Computed values

Crystal & Symmetry & Functional & Remark & ZrPtGe–HfPtGe mixing energy (F-43m endmembers as reference) [meV per atom] \\
\hline
tetragonal HfZrPt2Ge2 & P-4m2, No. 115 & DFT (PBE) & doubtful: it includes the strain energy of another functional's geometry & -0.748 \\